DFT results

Compound & Space group & System & Functional & Remark & Calculated bandgap [eV] \\
\hline
Ta$_{4}$HfSi$_{3}$ & I4/mcm & - & HISS & - & 0.00 \\
HfBaAs$_{2}$ & P6$_{3}$/mmc & (11$\bar{2}$0) facet, 4.0 Å film & r2SCAN meta-GGA & - & 1.25 \\
VCsI$_{3}$ & P6$_{3}$/mmc & - & HSE12 & not the ground state & 4.20 \\
Mn6Co5Ni & Immm & (001) surface, 18.0 Å film & r2SCAN meta-GGA & - & 0.00 \\